Computed values

Formula; Space group; Theory; Result
beta-sodium tetrathioantimonate; -; HSE06; E_f -0.9 eV atom⁻¹
CuTi4N3; P63/mmc; r2SCAN, from the Fermi surface; ⟨ħω_p⟩ 3.43 eV
monoclinic GeH2·NH3·H2O; No. 4; r2SCAN+rVV10; E_f -0.4 eV atom⁻¹
MgBC; P-6m2; r2SCAN; "density ρ 3.01 g cm⁻³; formation energy ΔEcp relative to the most competing phases 181 meV per atom; cohesive energy 5.18 eV atom⁻¹; total DOS at the Fermi energy 0.16 per eV per atom"
triclinic Be2 F6 K1 Li1; No. 1; HSE06; theoretical energy band gap 10.0 eV
KPb2SbTe4; R-3m; r2SCAN+rVV10; magnetization M 0.0 μB per atom
KNaRhH5; Pmmm; r2SCAN; magnetization M 0.0 μB per atom
orthorhombic As1 Bi1 Ca1 Sr1 Zn1; No. 46; HSE06 with spin-orbit coupling; "Rashba parameter at the valence band maximum (HSE06) 0.60 eV Å; overall single-axis fraction of the CBM spin texture (HSE06) 97 %; difference between the minimum direct gap and the fundamental gap (HSE06+SOC) 0.44 eV; HSE06-calculated overall uniaxial share of spin polarisation at the valence band edge 60 %; valley splitting at the valence band maximum (HSE06) 0.000 meV"